| formula | space group | system | functional | average effective mass of holes with the HSE06 hybrid functional [m_0] |
|---|---|---|---|---|
| InO₃Sc | #148 | carriers: holes | HSE06 with spin-orbit coupling where it matters, averaged at 300 K, over all directions | 2.29 |
| BeCu₂SiTe₄ | #121 | - | HSE06 with spin-orbit coupling where it matters, averaged at 300 K, over all directions | 0.32 |
| rock salt BaTe | - | - | HSE06 with spin-orbit coupling where it matters, averaged at 300 K, over all directions | 0.53 |
| AgCdCuSiTe₄ | #82 | - | HSE06 with spin-orbit coupling where it matters, averaged at 300 K, over all directions | 0.44 |